Relaxed structures from a DFT study of Mg in place of Hf at the 180° domain wall on (100) in polar orthorhombic (Pca21) HfO2

They can include metastable forms and reference structures, such as a clean host or a free molecule. Learned potentials proposed many of the starting structures, and made any amorphous part.

The defect with the wall at one place (Hf63MgO128, charge -2), relaxed in r2SCAN+rVV10:
192
Lattice="5.0433 5.0175 0 -5.0433 5.0175 0 -0.0796 -0.0986 41.7542" pbc="T T T"
Hf -4.949 4.923 0.163
Hf 0.094 4.923 0.163
O -2.799 5.772 0.608
O 2.244 5.772 0.608
O -1.248 3.401 1.254
O -1.248 8.419 1.254
O 1.272 3.592 1.359
O 1.272 8.609 1.359
O -0.481 0.785 1.937
O -0.481 5.803 1.937
Hf -2.417 4.885 2.438
Hf 2.627 4.885 2.438
Hf 0.058 2.563 2.778
Hf 0.058 7.58 2.778
O -3.093 6.624 3.233
O 1.95 6.624 3.233
O -1.181 3.943 3.846
O 3.863 3.943 3.846
O -3.709 3.923 3.97
O 1.334 3.923 3.97
O -0.606 1.585 4.515
O -0.606 6.602 4.515
Hf -2.453 2.564 5.048
Hf -2.453 7.582 5.048
Hf 0.071 4.889 5.396
Hf 0.071 9.907 5.396
O -3.13 5.866 5.868
O 1.913 5.866 5.868
O -1.194 3.515 6.436
O -1.194 8.533 6.436
O 1.328 3.526 6.584
O 1.328 8.544 6.584
O -0.614 0.854 7.122
O -0.614 5.872 7.122
Hf -2.458 4.893 7.672
Hf 2.586 4.893 7.672
Hf 0.063 2.562 8.017
Hf 0.063 7.581 8.016
O -3.137 6.608 8.485
O 1.906 6.609 8.485
O -1.198 3.942 9.044
O 3.846 3.942 9.043
O -3.721 3.934 9.195
O 1.323 3.933 9.195
O -0.622 1.587 9.732
O -0.622 6.604 9.731
Hf -2.464 2.573 10.295
Hf 2.581 2.573 10.295
Hf 0.061 4.903 10.638
Hf 0.061 9.92 10.641
O -3.14 5.875 11.098
O 1.901 5.873 11.095
O -1.201 3.527 11.657
O -1.2 8.543 11.654
O 1.32 3.534 11.806
O 1.32 8.552 11.807
O -0.622 0.87 12.343
O -0.622 5.883 12.343
Hf -2.466 4.899 12.919
Hf 2.577 4.899 12.918
Hf 0.06 2.576 13.261
Hf 0.062 7.581 13.268
O -3.144 6.617 13.713
O 1.911 6.624 13.703
O -1.202 3.952 14.277
O 3.843 3.95 14.261
O -3.722 3.944 14.415
O 1.313 3.946 14.418
O -0.62 1.6 14.958
O -0.618 6.604 14.963
Hf -2.458 2.582 15.539
Hf 2.572 2.587 15.54
Hf -4.977 4.924 15.874
Hf 0.057 4.903 15.914
O -3.128 5.885 16.338
O 1.909 5.87 16.305
O -1.208 3.527 16.91
O -1.196 8.561 16.858
O 1.321 3.52 17.032
O 1.326 8.563 16.999
O -0.582 0.847 17.585
O -0.604 5.895 17.612
Hf 2.573 4.888 18.148
Hf -2.484 4.891 18.172
Hf 0.107 7.636 18.467
Hf 0.053 2.536 18.585
O 1.998 6.677 18.852
O -3.091 6.637 19.005
O 3.792 3.879 19.457
O -1.222 3.957 19.527
O -3.732 4.002 19.614
O 1.271 4.008 19.617
O -0.588 1.618 20.252
O -0.297 6.754 20.256
Hf -2.5 2.538 20.701
Hf -2.366 7.629 20.722
Mg 0.007 9.867 21.002
Hf -0.002 4.933 21.086
O 2.155 5.72 21.426
O -2.152 5.777 21.514
O 1.246 3.314 22.133
O -1.267 3.513 22.204
O 1.277 8.291 22.231
O -1.289 8.675 22.236
O 0.516 0.735 22.809
O 0.265 5.695 22.998
Hf -2.656 4.84 23.228
Hf 2.337 4.845 23.259
Hf -0.061 2.458 23.57
Hf -0.113 7.587 23.609
O 3.061 6.556 24.092
O -2.047 6.604 24.151
O 1.16 3.889 24.725
O -3.89 3.921 24.768
O -1.371 3.879 24.855
O 3.678 3.89 24.881
O 0.528 1.566 25.448
O 0.567 6.588 25.444
Hf -2.626 2.524 25.85
Hf 2.405 2.515 25.867
Hf -0.113 4.846 26.19
Hf -0.102 9.859 26.224
O -1.953 5.832 26.784
O 3.082 5.836 26.778
O 1.15 3.495 27.328
O 1.166 8.495 27.345
O -1.366 3.479 27.476
O -1.368 8.501 27.49
O 0.574 0.81 28.047
O 0.557 5.824 28.043
Hf -2.624 4.857 28.488
Hf 2.406 4.867 28.482
Hf -0.102 2.534 28.828
Hf -0.101 7.548 28.834
O -1.948 6.563 29.407
O 3.094 6.567 29.402
O -3.887 3.899 29.948
O 1.155 3.897 29.942
O -1.366 3.905 30.093
O 3.675 3.906 30.097
O 0.569 1.56 30.655
O 0.575 6.574 30.655
Hf -2.628 2.53 31.11
Hf 2.413 2.529 31.109
Hf -0.104 4.859 31.455
Hf -0.105 9.876 31.454
O -1.945 5.845 32.019
O 3.096 5.845 32.019
O 1.153 3.499 32.555
O 1.154 8.515 32.557
O -1.37 3.489 32.706
O -1.37 8.507 32.708
O 0.57 0.823 33.266
O 0.569 5.84 33.266
Hf -2.631 4.87 33.733
Hf 2.413 4.87 33.733
Hf -0.11 2.539 34.078
Hf -0.11 7.557 34.078
O -1.954 6.578 34.629
O 3.09 6.578 34.628
O -3.895 3.906 35.167
O 1.148 3.906 35.166
O -1.373 3.917 35.314
O 3.67 3.917 35.315
O 0.562 1.566 35.883
O 0.563 6.583 35.883
Hf -2.638 2.542 36.353
Hf 2.405 2.542 36.353
Hf -0.114 4.867 36.701
Hf -0.114 9.885 36.702
O -1.961 5.847 37.236
O 3.082 5.847 37.236
O 1.142 3.509 37.781
O 1.142 8.527 37.781
O -1.387 3.489 37.905
O -1.387 8.506 37.905
O 0.526 0.808 38.518
O 0.526 5.826 38.518
Hf -2.625 4.869 38.971
Hf 2.418 4.87 38.971
Hf -0.15 2.547 39.312
Hf -0.15 7.564 39.312
O -2.086 6.647 39.814
O 2.957 6.647 39.814
O -3.839 3.841 40.392
O 1.204 3.841 40.392
O -1.319 4.031 40.496
O 3.724 4.031 40.497
O 0.232 1.66 41.143
O 0.232 6.678 41.143
Hf -2.661 2.509 41.586
Hf 2.382 2.509 41.586

The defect with the wall at one place (Hf63MgO128, charge -2), relaxed in r2SCAN+rVV10:
192
Lattice="5.0433 5.0175 0 -5.0433 5.0175 0 -0.0796 -0.0986 41.7542" pbc="T T T"
Hf -4.951 4.93 0.161
Hf 0.092 4.929 0.161
O -2.804 5.776 0.608
O 2.239 5.775 0.608
O -1.252 3.402 1.253
O -1.252 8.419 1.253
O 1.267 3.594 1.358
O 1.267 8.612 1.358
O -0.486 0.785 1.935
O -0.486 5.803 1.935
Hf -2.419 4.882 2.436
Hf 2.624 4.882 2.436
Hf 0.055 2.561 2.776
Hf 0.055 7.579 2.776
O -3.097 6.62 3.231
O 1.946 6.62 3.231
O -1.183 3.938 3.845
O 3.86 3.938 3.845
O -3.711 3.918 3.969
O 1.332 3.918 3.969
O -0.607 1.578 4.513
O -0.607 6.595 4.513
Hf -2.455 2.555 5.046
Hf -2.455 7.572 5.046
Hf 0.07 4.881 5.394
Hf 0.07 9.899 5.394
O -3.13 5.856 5.867
O 1.913 5.856 5.867
O -1.193 3.503 6.434
O -1.193 8.521 6.433
O 1.328 3.514 6.582
O 1.328 8.532 6.582
O -0.615 0.841 7.12
O -0.615 5.859 7.121
Hf -2.456 4.876 7.67
Hf 2.588 4.877 7.67
Hf 0.065 2.547 8.014
Hf 0.066 7.565 8.014
O -3.136 6.591 8.483
O 1.907 6.591 8.483
O -1.195 3.924 9.042
O 3.849 3.924 9.04
O -3.717 3.914 9.194
O 1.327 3.914 9.194
O -0.618 1.567 9.729
O -0.618 6.583 9.729
Hf -2.459 2.55 10.293
Hf -2.458 7.567 10.293
Hf 0.066 4.88 10.635
Hf 0.066 9.899 10.638
O -3.135 5.851 11.097
O 1.906 5.851 11.095
O -1.194 8.518 11.65
O -1.194 3.501 11.654
O 1.326 3.51 11.807
O 1.326 8.528 11.806
O -0.619 0.844 12.34
O -0.619 5.857 12.339
Hf -2.457 4.869 12.917
Hf 2.585 4.87 12.916
Hf 0.068 2.545 13.261
Hf 0.07 7.551 13.262
O -3.137 6.586 13.709
O 1.914 6.59 13.706
O -1.192 3.92 14.274
O 3.853 3.917 14.255
O -3.712 3.908 14.416
O 1.327 3.91 14.424
O -0.614 1.561 14.953
O -0.613 6.568 14.953
Hf -2.45 2.548 15.542
Hf -2.458 7.565 15.539
Hf -4.967 4.881 15.868
Hf 0.071 4.874 15.91
O -3.124 5.841 16.326
O 1.917 5.845 16.319
O -1.179 8.52 16.844
O -1.193 3.489 16.905
O 1.336 3.499 17.044
O 1.331 8.518 17.019
O -0.595 0.828 17.569
O -0.605 5.863 17.59
Hf 2.608 4.847 18.151
Hf -2.466 4.859 18.167
Hf 0.098 7.581 18.498
Hf 0.08 2.489 18.562
O -3.106 6.594 18.949
O 1.943 6.576 18.941
O 3.825 3.839 19.425
O -1.171 3.949 19.524
O -3.694 3.91 19.621
O 1.334 3.926 19.669
O -0.608 1.575 20.224
O -0.522 6.595 20.241
Hf -2.432 2.554 20.714
Hf -2.372 7.597 20.746
Mg -4.811 4.941 21.091
Hf 0.097 4.874 21.09
O -2.92 5.846 21.55
O 1.952 5.834 21.562
O -1.161 3.517 22.146
O 1.349 3.48 22.246
O -1.177 8.498 22.181
O 1.38 8.493 22.25
O -0.448 5.796 22.948
O -0.459 0.783 22.966
Hf -2.441 4.898 23.266
Hf 2.673 4.893 23.266
Hf 0.118 2.543 23.628
Hf 0.128 7.619 23.592
O -2.813 6.726 24.083
O 2.287 6.725 24.076
O -1.263 3.81 24.815
O 3.782 3.798 24.832
O -3.787 4.135 24.812
O 1.276 4.142 24.811
O 0.26 1.739 25.585
O 0.281 6.746 25.552
Hf -2.668 2.58 25.883
Hf 2.369 2.59 25.892
Hf -0.094 4.904 26.207
Hf -0.102 9.917 26.227
O -2.061 5.834 26.716
O 2.983 5.831 26.725
O 1.166 3.504 27.372
O 1.164 8.52 27.368
O -1.36 3.542 27.481
O -1.36 8.561 27.489
O 0.53 0.819 28.073
O 0.528 5.839 28.066
Hf -2.636 4.897 28.485
Hf 2.402 4.899 28.491
Hf -0.109 2.573 28.832
Hf -0.106 7.588 28.834
O -1.968 6.609 29.386
O 3.075 6.611 29.386
O -3.888 3.935 29.955
O 1.153 3.935 29.956
O -1.37 3.938 30.096
O 3.672 3.938 30.099
O 0.558 1.596 30.66
O 0.561 6.612 30.659
Hf -2.634 2.561 31.11
Hf 2.408 2.56 31.109
Hf -0.107 4.888 31.456
Hf -0.107 9.906 31.455
O -1.956 5.871 32.013
O 3.088 5.872 32.013
O 1.151 3.523 32.559
O 1.151 8.54 32.559
O -1.373 3.517 32.707
O -1.373 8.534 32.707
O 0.564 0.846 33.268
O 0.564 5.864 33.268
Hf -2.635 4.893 33.733
Hf 2.409 4.893 33.732
Hf -0.113 2.564 34.078
Hf -0.113 7.582 34.078
O -1.957 6.6 34.627
O 3.086 6.6 34.627
O -3.898 3.927 35.168
O 1.146 3.927 35.168
O -1.377 3.938 35.314
O 3.666 3.938 35.314
O 0.558 1.586 35.883
O 0.558 6.604 35.883
Hf -2.641 2.56 36.352
Hf 2.402 2.56 36.352
Hf -0.117 4.886 36.701
Hf 4.927 4.886 36.701
O -1.965 5.863 37.236
O 3.078 5.863 37.236
O 1.138 3.524 37.78
O 1.138 8.541 37.78
O -1.39 3.503 37.904
O -1.39 8.521 37.904
O 0.524 0.822 38.518
O 0.524 5.839 38.518
Hf -2.628 4.88 38.97
Hf 2.415 4.88 38.97
Hf -0.154 2.559 39.311
Hf -0.154 7.577 39.311
O -2.088 6.657 39.813
O 2.955 6.657 39.813
O -3.841 3.848 40.391
O 1.202 3.848 40.391
O -1.322 4.04 40.496
O 3.721 4.04 40.496
O 0.231 1.667 41.141
O 0.231 6.684 41.141
Hf -2.666 2.513 41.585
Hf 2.378 2.513 41.585

The defect with the wall at one place (Hf63MgO128, charge -2), relaxed in r2SCAN+rVV10:
192
Lattice="5.0433 5.0175 0 -5.0433 5.0175 0 -0.0796 -0.0986 41.7542" pbc="T T T"
Hf -4.949 4.923 0.162
Hf 0.095 4.923 0.162
O -2.799 5.77 0.608
O 2.244 5.77 0.608
O -1.247 3.398 1.253
O -1.247 8.415 1.253
O 1.272 3.59 1.358
O 1.272 8.607 1.358
O -0.481 0.781 1.936
O -0.481 5.799 1.936
Hf -2.415 4.88 2.436
Hf 2.629 4.88 2.436
Hf 0.06 2.558 2.776
Hf 0.06 7.575 2.776
O -3.092 6.617 3.232
O 1.951 6.617 3.232
O -1.178 3.936 3.845
O 3.865 3.936 3.845
O -3.706 3.916 3.969
O 1.337 3.916 3.969
O -0.603 1.577 4.513
O -0.603 6.594 4.513
Hf -2.45 2.555 5.046
Hf -2.45 7.572 5.046
Hf 0.075 4.881 5.394
Hf 0.075 9.898 5.394
O -3.125 5.856 5.867
O 1.918 5.856 5.867
O -1.189 3.504 6.434
O -1.189 8.522 6.434
O 1.333 3.515 6.582
O 1.333 8.533 6.582
O -0.61 0.842 7.12
O -0.61 5.86 7.121
Hf -2.452 4.879 7.67
Hf 2.592 4.879 7.67
Hf 0.07 2.549 8.014
Hf 0.07 7.567 8.014
O -3.132 6.593 8.483
O 1.912 6.594 8.483
O -1.191 3.927 9.042
O 3.853 3.927 9.04
O -3.713 3.918 9.194
O 1.33 3.917 9.194
O -0.615 1.57 9.729
O -0.615 6.587 9.728
Hf -2.456 2.555 10.293
Hf -2.455 7.573 10.293
Hf 0.069 4.885 10.635
Hf 0.07 9.904 10.638
O -3.133 5.857 11.097
O 1.908 5.857 11.095
O -1.191 8.524 11.649
O -1.191 3.507 11.654
O 1.329 3.517 11.807
O 1.33 8.534 11.807
O -0.616 0.851 12.339
O -0.616 5.864 12.338
Hf -2.454 4.877 12.917
Hf 2.587 4.878 12.916
Hf 0.07 2.553 13.261
Hf 0.072 7.559 13.262
O -3.136 6.593 13.71
O 1.915 6.597 13.707
O -1.19 3.929 14.273
O 3.855 3.926 14.255
O -3.71 3.916 14.418
O 1.329 3.919 14.425
O -0.615 1.569 14.951
O -0.614 6.577 14.951
Hf -2.449 2.559 15.542
Hf -2.456 7.575 15.54
Hf -4.966 4.891 15.868
Hf 0.072 4.886 15.911
O -3.127 5.855 16.328
O 1.915 5.859 16.32
O -1.178 8.532 16.846
O -1.191 3.501 16.903
O 1.339 3.514 17.047
O 1.332 8.531 17.023
O -0.6 0.842 17.563
O -0.611 5.878 17.584
Hf -2.467 4.871 18.169
Hf 2.609 4.862 18.154
Hf 0.094 7.593 18.5
Hf 0.078 2.503 18.558
O 1.929 6.584 18.946
O -3.113 6.601 18.956
O 3.826 3.856 19.43
O -1.172 3.963 19.519
O -3.695 3.921 19.634
O 1.335 3.934 19.676
O -0.625 1.583 20.202
O -0.545 6.599 20.227
Hf -2.433 2.565 20.716
Hf -2.377 7.607 20.749
Hf 0.096 4.892 21.089
Mg -4.822 4.964 21.092
O -2.956 5.886 21.589
O 1.93 5.868 21.581
O -1.153 3.521 22.132
O -1.173 8.487 22.187
O 1.356 3.514 22.271
O 1.392 8.518 22.284
O -0.565 0.854 22.902
O -0.511 5.831 22.907
Hf -2.429 4.896 23.277
Hf 2.677 4.898 23.274
Hf 0.108 2.554 23.644
Hf 0.117 7.617 23.619
O -3.073 6.623 24.196
O 1.994 6.621 24.193
O -1.17 3.906 24.761
O 3.879 3.921 24.787
O -3.695 3.965 24.867
O 1.363 3.965 24.867
O -0.476 6.658 25.548
O -0.466 1.647 25.57
Hf -2.429 2.546 25.894
Hf -2.427 7.569 25.899
Hf -4.928 4.871 26.241
Hf 0.117 4.872 26.221
O -2.794 5.731 26.694
O 2.255 5.731 26.697
O 1.254 3.306 27.427
O -1.271 3.645 27.435
O 1.253 8.324 27.425
O -1.271 8.659 27.443
O 0.261 0.697 28.182
O 0.26 5.715 28.171
Hf -2.676 4.86 28.512
Hf 2.363 4.861 28.514
Hf -0.11 2.545 28.841
Hf -0.109 7.559 28.844
O -2.068 6.63 29.333
O 2.973 6.633 29.332
O -3.889 3.941 29.983
O 1.153 3.942 29.984
O -1.37 3.902 30.099
O 3.672 3.901 30.101
O 0.52 1.606 30.682
O 0.521 6.621 30.68
Hf -2.648 2.547 31.112
Hf 2.394 2.547 31.113
Hf -0.117 4.872 31.459
Hf -0.117 9.89 31.457
O -1.978 5.848 31.996
O 3.065 5.849 31.996
O 1.145 3.507 32.569
O 1.145 8.525 32.568
O -1.379 3.505 32.709
O -1.379 8.522 32.71
O 0.551 0.829 33.273
O 0.551 5.847 33.272
Hf -2.642 4.88 33.733
Hf 2.402 4.88 33.733
Hf -0.117 2.553 34.08
Hf -0.117 7.571 34.079
O -1.966 6.59 34.622
O 3.078 6.59 34.622
O -3.9 3.918 35.171
O 1.144 3.918 35.171
O -1.379 3.926 35.315
O 3.664 3.926 35.315
O 0.554 1.577 35.885
O 0.554 6.595 35.885
Hf -2.643 2.55 36.353
Hf 2.4 2.55 36.353
Hf -0.117 4.875 36.702
Hf -0.118 9.893 36.702
O -1.967 5.853 37.235
O 3.077 5.853 37.235
O 1.139 3.514 37.782
O 1.139 8.532 37.782
O -1.389 3.494 37.904
O -1.389 8.512 37.904
O 0.523 0.812 38.519
O 0.524 5.83 38.519
Hf -2.627 4.872 38.971
Hf 2.416 4.872 38.971
Hf -0.152 2.551 39.311
Hf -0.152 7.569 39.311
O -2.087 6.649 39.813
O 2.956 6.649 39.813
O -3.839 3.841 40.392
O 1.204 3.841 40.392
O -1.32 4.033 40.496
O 3.723 4.033 40.496
O 0.232 1.66 41.142
O 0.232 6.678 41.142
Hf -2.662 2.507 41.586
Hf 2.382 2.507 41.586
